DFT results

Crystal & Space group & System & Theory & Result \\
\hline
CaVZnF$_6$ & P312, no. 149 & (0001) in-plane biaxial strain of +1.2% & MACE-MPA-0 (machine-learned potential) & lowest optical-branch frequency at the BZ center (negative for an imaginary mode) 116.1 cm⁻¹ \\
W$_2$NbAl & P4$_2$/mmc, no. 131 & - & HISS & calculated bandgap energy 0.0 eV \\
CaAgZnSi2 & I-4m2 & -1.5% biaxial strain in the (001) plane & DFT-r2SCAN & calculated bandgap energy 0.0 eV \\
Ga$_3$AlNAs$_3$ & Pmm2, no. 25 & lattice fixed to that of Ga$_3$AlNP$_3$ & DFT-HSE06 & calculated bandgap energy 1.0 eV \\
NiPdSi4 & P4/mmm & - & DFT (LDA) & calculated bandgap energy 0.0 eV \\
RbNaZn2P2 & P4mm & - & PET-MAD-S 1.6 (machine-learned potential) & enthalpy of formation -0.5 eV/atom \\
OI2 & I41/amd & - & optB86b-vdW & mean density of states in a window of roughly ±0.4 eV centred on E$_F$ 0.710 states/eV per atom \\
Cs2RbInF6 & R-3 & - & DFT-r2SCAN & electron effective mass 0.51 m_0 \\